Simulation summary

| Crystal | Case | Theory | Remark | Transition level above valence band of amorphous InGaZnO4 (+3/+2) [eV] |
|---|---|---|---|---|
| missing O atom with S added, near the boundary of amorphous SiO2 on amorphous InGaZnO4 | 6.4 Å into the amorphous InGaZnO4 from interface 1 | r2SCAN meta-GGA | one site in one model; a metastable level in HSE06; the glass itself may hold the carrier; includes a wider rearrangement of the stack; an unsure charge correction; the same calculation in HSE06 missed its lab check | 0.23 |